Simulation summary

As measured, unstrained HfO2 (phase not stated) has a static permittivity of 25 (bulk value). At the DFT-PBEsol level, hafnium oxide (space group P4_2/nmc) (-3.6% biaxial strain in the (001) plane) (remark: doubtful) shows an ε_s of 31.
At the GW (G0W0 from PBEsol) level, AlB3N3P (space group Pmm2) shows a theoretical band-gap energy of 2.4 eV.
At the DFT-PBE level, Mo2WTa2 (space group I4mm) (+1.5% biaxial strain in the (001) plane, other dimensions held) shows a theoretical band-gap energy of 0.0 eV.
At the SevenNet-0 (machine-learned potential) level, NbTaLi2Se6 (space group R3) (remark: without LO-TO splitting) shows a highest-frequency Γ mode without LO–TO splitting of 256 cm⁻¹.